First-principles data

r2SCAN+rVV10 run on bare W(110), reaction [C5H7O2]* + WF6 → F* + [C5H7O2]WF5* at a full inhibitor layer of acetylacetone (enol) (bound by Hacac → C5H7O2* + ½ H2; 2.7 per nm²), 1.48 nm² cell finished: transition-state W–O distance (reacting atoms) = 2.08 angstrom, shorter reacting W-F distance at the transition state = 1.99 angstrom, transition-state W-F distance of the reacting pairs, longer of the two = 2.43 angstrom